Calculated properties

Calculations on the etch step (*O)3Si(NH2) + HF(g) + H2O(g) → (*O)3SiF + H2O(g) + NH3(g) (HF replacing NH2, with H2O as the proton's relay) on (101)-oriented α-cristobalite SiO2 with 4.9 single surface silanol groups per square nanometer (periodic slab with a lateral area of 1.63 nm²) with RPBE//r2SCAN+rVV10 (remark: r2SCAN+rVV10 missed its lab check on barriers) yield an intrinsic activation barrier (referenced to the adsorbed reactants) of 0.84 eV, an E(TS) − E(separated reactants) of -0.05 eV, a ΔE‡_rev (adsorbed products → TS) of 1.48 eV and an overall Ea (max. rise from any state to a later one, incl. desorption) of 0.84 eV.